H-terminated Si(100)-(2×1) (one H per dimer atom), band of the skeletal bend at Si bonded to C, two O and Si (mixed with the Si-Si stretch of Si bonded to C, two O and Si; the highest in wavenumber of 3 such; one mode per cell) at the reacting site after the step Si-H* + SiPh(OMe)3 → Si-SiPh(OMe)2* + MeOH, 1.2 nm² supercell by r²SCAN+rVV10 (remark: the product may have lower forms) → share of the named motion in the band 40 %